First-principles data

SCAN+rVV10 run on Hf2Ti2Se7Te in Pm, sheet, 1 layer finished: vacuum work function = 5.30 eV
BLYP run on Mg3Cd4S6Se in Cm, No. 8, bismuth replacing sulfur (Bi_S) (site 2 of 6), 1/12 substitution finished: total magnetic moment per cell = 1.003 Bohr magnetons, highest spin magnetic moment among all atomic sites = 0.462 Bohr magnetons
HISS run on SrPb2O2Cl2 in C2/m, No. 12, two-dimensional (2D) nanosheet, 3 layers thick finished: electron band mass = 0.51 m0
r²SCAN run on Sn2Ge5Si in Pm, As substituting for Sn (next to 2 Ge and 2 Si), 12.5% As finished: a-axis length = 6.821 Å, lattice parameter b = 4.117 Å, unit-cell parameter c = 7.143 Å, average nearest-neighbor distance at the 4-coordinate dopant site = 2.532 Å, relative change in volume per atom = -0.912 %
PBEsol+DMFT run on Ba2LaRuO6 in P-1, Rb substituting for Ba, 1 in 6 (remark: not the ground state) finished: largest paramagnetic-state d-shell local moment at long times = 2.213 Bohr magnetons, largest instantaneous d-shell magnetic moment = 2.580 Bohr magnetons
r²SCAN run on Al6P5As in C2, No. 5 finished: formation energy from the elements = -0.73 eV/atom
MACE-MPA-0 (machine-learned potential) run on Fe4Co3Ni in Pmmm, No. 47, neutral vacancy on the cobalt sublattice (V_Co) (14-fold site), vs. pure elements, 32 atoms/cell finished: formation enthalpy = 1.68 eV
GGA-PBEsol run on AgC2N3 in Pnma, Mo substituting for Ag, 1 in 8 (remark: doubtful: the cell isn't fully relaxed) finished: total magnetic moment per cell = 5 Bohr magnetons, highest spin magnetic moment among all atomic sites = 2.171 Bohr magnetons
r2SCAN+D3(BJ) run on In8P7As in Pmmm, neutral P interstitial, 32-atom cell, from the pure elements (remark: doubtful: it includes the strain energy of another functional's geometry) finished: formation enthalpy = 0.61 eV
HSE12s run on Nb3TiC2Ge2 in P3m1, (11-20) surface, 6.3 Å film (remark: doubtful: it includes the strain energy of another functional's geometry) finished: surface energy σ = 2.45 J/m²
TASK run on ordered SnS1.5Se0.5 in C2/m, No. 12 finished: theoretical band-gap energy = 1.78 eV
GGA-PBEsol run on TiTaCo2Al4 in Pmm2 finished: D(E) averaged from about 0.4 eV below to about 0.4 eV above E_F = 0.534 states/eV per atom